Task: estimate the HSE06 hybrid DFT result for the H_i-Mg_Hf complex in HZO (HfZrO4) (Pc, #7) (an ordered alloy, in its lowest form at each charge) (remark: the pair may not be bound; not checked against measurements).
Answer: ΔV_rel (q = -3, EF = EV) 6.2 Å^3, relaxation volume in charge state -3 with the Fermi level at the conduction band minimum 1.0 Å^3, strain derivative of the defect formation energy, dE_f/dε, for biaxial tension in the (001) plane, q = -3, EF at the VBM -44 meV/% and strain derivative of the defect formation energy under uniaxial tension along [100], charge state -3, Fermi level at the VBM 64 meV/%

Task: estimate the r2SCAN meta-GGA result for the N_i defect in nickel monoaluminide (NiAl) (Pm-3m, #221) (most stable site, N next to 2 Ni and 4 Al) (remark: rough, from a coarse k-mesh).
Answer: defect relaxation volume 8.8 Å^3

Task: estimate the HSE06 hybrid DFT result for the O_i-V_Ge complex in zinc blende SiGe (F-43m, #216) (an ordered alloy, in its lowest form at each charge) (remark: not checked against measurements).
Answer: relaxation volume in charge state 0 -18.0 Å^3, lowest (most negative or least positive) strain derivative of the formation energy among defect orientations, (001) biaxial tension, q = 0 13 meV/%, maximum dE_f/dε over defect orientations for biaxial tensile strain in the (001) plane, charge state 0 345 meV/%, rate of change of the formation energy with uniaxial-stress tensile strain along [110], q = 0, lowest value over orientations 6 meV/% and dE_f/dε for uniaxial stress ∥ [110] (ε > 0 in tension, q = 0, max. over orientations) 176 meV/%

Task: estimate the DD-r²SCAN result for B on Al's site next to Li on Al's site in wurtzite AlN (P63mc) (in its lowest form at each charge) (remark: not checked against measurements).
Answer: relaxation volume in charge state 0 -5.6 Å^3, slope of the defect formation energy versus biaxial strain in the (001) plane (tensile positive) for charge state 0 70 meV/%, rate of change of the formation energy with uniaxial-stress tensile strain along [100], q = 0, lowest value over orientations 7 meV/% and dE_f/dε for uniaxial stress ∥ [100] (ε > 0 in tension, q = 0, max. over orientations) 46 meV/%